Calculated properties

LAK on r2SCAN geometries gives an O atom (bonded to 1 In, 1 Ga and 1 Zn; 2.99 Å from the defect) at interstitial H (charge +1; as a hydroxyl; nearest metals In at 2.6 Å, Zn at 2.7 Å, In at 2.8 Å, Ga at 3.0 Å and In at 3.1 Å) in underdense amorphous InGaZnO4 of density 5.53 g/cm³ (remark: such values missed their lab check; a learned potential made the glass) a C_Q(¹⁷O) of 4.75 MHz. r2SCAN+rVV10 gives one Ga atom adsorbed on free-standing monolayer graphene with a pentagon-heptagon grain boundary of tilt angle 21.8° (at its adsorption site) a Bader effective charge of Ga, positive for electron loss of 0.60 e and a closest Ga–C distance of 2.45 Å. r2SCAN+rVV10 predicts that the ligand transfer O* + NbF5 → O-NbF4* + F*, which hands F to a top Cu atom (originally bonded to 3 O) on clean CuO(111) (surface unit cell of 1.39 nm²) (remark: r2SCAN+rVV10 distorts this crystal's cell) has a zero-point vibrational energy correction to the barrier from the adsorbed state of 0.00 eV, a ZPVE correction to the saddle-point energy relative to isolated reactants of 0.02 eV, a zero-point energy correction to the pre-reaction adsorption energy of 0.02 eV and a ZPE correction to the reaction energy (separated reactants → product) of 0.01 eV. rev-vdW-DF2 gives Cl2 adsorbate on a clean TiN(100) substrate (coverage 0.86 per nm², reacted: split into 2 × Cl (on Ti), 1 Cl-Cl bond opened) (remark: the same calculation in r2SCAN+rVV10 missed its lab check) an energy change on reactive adsorption of the gas-phase molecule (negative if exothermic) of -4.95 eV. ωB97M-V//ωB97X-D3(BJ) predicts that gaseous MoCl2(CO)3 (name: tricarbonyldichloromolybdenum) (remark: a ground state's spin is unsure) has a Mo 4d character of the orbital vacated on vertical ionization of 55 %, a Cl 3p character of the orbital vacated on vertical ionization of 22 %, an O 2p character of the orbital vacated on vertical ionization of 12 %, a C 2p character of the orbital vacated on vertical ionization of 7 % and an RMS radius of the vertically ionized orbital of 1.9 Å. RPBE on r2SCAN geometries gives Ag diffusing interstitially in dimolybdenum nitride (Mo2N) in I41/amd (remark: not checked against measurements; the host's order may not be its lowest; the perfect host can distort, which makes this less sure; the ideal crystal is unstable in this method; a lower, rearranged form of the interstitial may be missing) an Em (3D) of 2.01 eV and an E_sol of Ag at the highest saddle point (μ_Ag = E_bulk) of 7.48 eV. DFT-r2SCAN gives an In atom (bonded to 5 O; 3.19 Å from the defect) at interstitial H (charge -1; as a hydroxyl; nearest metals Ga at 2.4 Å, Zn at 2.7 Å, Ga at 2.9 Å, In at 3.1 Å and In at 3.2 Å) in amorphous In-Ga-Zn oxide (In:Ga:Zn = 1:3:2) (remark: not checked against measurements; a learned potential made the glass; metals trap two of the electrons, and in HSE06 such forms are almost never as stable as charge +1; includes a lasting rearrangement of the glass; without the cell's charged background, about 0.2 eV higher per unit of positive charge; with the core hole its sign may differ) an initial-state In 1s core-level shift (CLS) from the mean In binding energy in the defect-free film of 0.53 eV and an initial-state chemical shift of the In 1s XPS binding energy from the same atom's defect-free value of 0.10 eV. RPBE on rescaled r2SCAN geometries gives a suspended (0001)-oriented film, 0.65 nm in thickness, of osmium (Os) in P63/mmc (3 ML thick) a g(EF), electronic density of states per atom at the Fermi level of 0.847 states/(eV atom). HSE06 ΔSCF on r2SCAN geometries gives an In atom (neighbours O at 2.13, 2.19, 2.21 and 2.33 Å; H at 1.80 Å; nearest metal Zn at 3.07 Å; 1.8 Å from the defect) at interstitial H (charge -1; as H on metal; nearest metals In at 1.8 Å, In at 2.0 Å, Zn at 3.0 Å, Zn at 3.0 Å and Zn at 3.2 Å) in amorphous multicomponent oxide with In, Ga and Zn cations in a mole ratio of 1:1:4 (remark: not checked against measurements; a learned potential made the glass; usually not the lowest form at this charge; includes a lasting rearrangement of the glass; without the cell's charged background, about 0.2 eV higher per unit of positive charge) an In 3d chemical shift in binding energy, referenced to the average of all In sites in the defect-free film of 0.23 eV. DFT-r2SCAN predicts that a Zn atom (neighbours O at 1.93, 1.98 and 2.01 Å; H at 1.68 Å; nearest metal In at 2.98 Å; 1.68 Å from the defect) at interstitial H (charge -1; as H on metal; nearest metals Zn at 1.7 Å, In at 1.9 Å, Ga at 2.4 Å, Zn at 3.2 Å and In at 3.3 Å) in amorphous multicomponent oxide with In, Ga and Zn cations in a mole ratio of 3:1:2 (remark: such values missed their lab check; a learned potential made the glass; usually not the lowest form at this charge; the sign means little, as η is near 1) has an electric quadrupole interaction constant C_Q(⁶⁷Zn) of -14.9 MHz and a η (EFG) of 0.90. DFT-r2SCAN predicts that Al-site Si at an a+c mixed threading dislocation (TMD) in aluminum nitride (AlN) in P63mc (Burgers vector b = 1/3⟨11-23⟩, ξ ∥ [0001], glide plane (1-100), most stable core structure found, defect spacing of 10.0 Å along the dislocation line) (remark: this method missed its lab check in Si; may not be converged with the cell's size) has a segregation energy to the dislocation with EF at VBM + 0.9 eV, sign chosen so that positive means attraction of 0.64 eV and a segregation energy to the dislocation with EF at VBM + 3.58 eV, sign chosen so that positive means attraction of 1.89 eV. DFT-r2SCAN gives a Zn atom (bonded to 5 O; 2.96 Å from the defect) at interstitial H (charge -1; as H on metal; nearest metals In at 1.9 Å, In at 1.9 Å, In at 2.8 Å, Zn at 3.0 Å and Zn at 3.2 Å) in amorphous In-Ga-Zn oxide (In:Ga:Zn = 5:1:6) (remark: such values missed their lab check; a learned potential made the glass; usually not the lowest form at this charge; the sign means little, as η is near 1) an electric quadrupole interaction constant C_Q(⁶⁷Zn) of -10.6 MHz and a η (EFG) of 0.92. scalar-relativistic LDA predicts that the Ni + Hg system (two neutral atoms in free space) (for the lowest-energy unrestricted determinant found) (remark: unlike r2SCAN's) has an excess of α over β electrons at an interatomic distance of 0.9 Å of 0.00 and an excess of α over β electrons at an interatomic distance of 2.2 Å of 0.00. PBEsol (partly with r2SCAN force constants) + T-matrix and Boltzmann transport gives Ga on the In site in indium nitride (InN) (neutral defects, 1 × 10²⁰ cm⁻³, directionally averaged) (remark: the same calculation in r2SCAN missed its lab check; the host's gap nearly or wholly closes in this functional) a lattice thermal conductivity at 300 K with a boundary scattering length of 20 nm of 10.3 W/m-K, a lattice thermal conductivity at 300 K with a boundary scattering length of 100 nm of 23.7 W/m-K and a lattice thermal conductivity at 300 K with a boundary scattering length of 1000 nm of 47.0 W/m-K. rev-vdW-DF2 predicts that CHCHCH* ⟶ CHCHC* + H* at the Ni-terminated (100) facet of δ-phase Ni2Si (lattice constants b < a < c) (remark: not checked against measurements) has a reaction energy E_rxn, non-interacting separate adsorbates of 0.21 eV. HSE06 ΔSCF on r2SCAN+rVV10 geometries gives a surface O atom (bonded to H and Al, and to Si of the adsorbate; 0.2 Å below the adsorbate-free surface's top heavy atom) beside intact adsorbed SiH2Cl2 on amorphous Al2O3 with 7.2 OH per nm² (coverage 0.90 per nm²) (remark: its lab check passed, but had no case like this; one small patch, and a learned potential made the glass; the surface is metastable, as it has a lower form; a bond of the surface opens) an O 1s binding energy (referenced to the vacuum level of the adsorbate-free surface, calibrated to one measured line) of 538.34 eV and an O 1s chemical shift referenced to the substrate's own O 1s line of 2.35 eV. optB88-vdW//rev-vdW-DF2 predicts that the dissociation of adsorbed Mo(CO)4 into adsorbed Mo(CO)3 and CO on Si-terminated hexagonal MoSi2(10-11) (remark: this method puts whole depositions too far uphill) has a reaction energy E_rxn, non-interacting separate adsorbates of -0.70 eV. DFT-r2SCAN predicts that an additional phosphorus atom in the amorphous Ta4N5 matrix (initially placed in the largest voids and relaxed, averaged over sites) (remark: a learned potential made the glass) has a Bader partial charge of phosphorus at the transition state of the lowest-activation-energy hop of -0.47 e, a Bader volume of P at the transition state of the easiest hop of 17.9 Å^3, an on-site magnetic moment of phosphorus at the saddle point of the lowest-activation-energy hop of 0.0 μB and a dNN(P) at the saddle point of the lowest-barrier hop of 2.08 Å. r2SCAN+rVV10 gives the reaction Co(C5H5)(CO)* → Co(C5H5)* + CO* (further dissociation; following CoCp(CO)2 → Co(C5H5)(CO)* + CO*; the grafted Co is bonded to three Ru of the surface) on clean (0001) surface of Ru (surface cell area 1.01 nm²) a change in the calculated reaction energy on including ZPE of 0.00 eV. ωB97M-V//ωB97X-D3(BJ) gives the process e⁻ + Ir(CO)(NO) → Ir(NO)⁻ + CO (DEA, gas phase) (remark: not checked against measurements) a thermodynamic threshold energy at 0 K of 0.97 eV. r2SCAN+rVV10 gives the reaction BH3(g) → BH2* + H* (dissociative adsorption) at the two atoms of one dimer (bare Ge and bare Ge) on clean Ge0.875Sn0.125(001)-2×1, strained to the lattice of Ge (−1.9%) (2.56 nm² cell) (remark: not checked against measurements; one random arrangement of the alloy) an E_ads before reaction (negative = bound) of -1.46 eV. DFT-r2SCAN predicts that H at an interstitial site in amorphous In-Zn oxide (In:Zn = 5:1 at. ratio) (S6 (174-atom structural model)) (remark: a learned potential made the glass; not checked against measurements) has a site-averaged energy over all O sites above the lowest-energy form found, q = +1 of 0.92 eV and an energy standard deviation across all O sites, charge +1 of 0.34 eV. DFT-r2SCAN predicts that an O atom (bonded to 1 In and 2 Ga; 1.82 Å from the defect) at interstitial H (charge -1; as a hydroxyl; nearest metals Zn at 2.3 Å, Ga at 2.5 Å, Zn at 2.6 Å, In at 2.8 Å and Zn at 2.9 Å) in amorphous In-Ga-Zn oxide (In:Ga:Zn = 4:2:3) (remark: not checked against measurements; a learned potential made the glass; it may ionize in a larger cell; metals trap two of the electrons, and in HSE06 such forms are almost never as stable as charge +1; includes a lasting rearrangement of the glass; without the cell's charged background, about 0.2 eV higher per unit of positive charge; with the core hole its sign may differ) has an initial-state O 1s core-level shift (CLS) from the mean O binding energy in the defect-free film of 0.55 eV and an initial-state chemical shift of the O 1s XPS binding energy from the same atom's defect-free value of 0.33 eV. RPBE gives interstitial C at the asymmetric 61.9° grain boundary (1 -5 5)/(-7 -1 1) (Σ17) in fluorite CoSi2 (site ranked 35 of 107 from the most stable by a learned potential, 0.99 solute atoms per nm²) (remark: not checked against measurements; it moved off that site as it relaxed; may depend on the cell's size) an E_seg (vs. most stable site in bulk CoSi2, negative = bound) of -0.36 eV.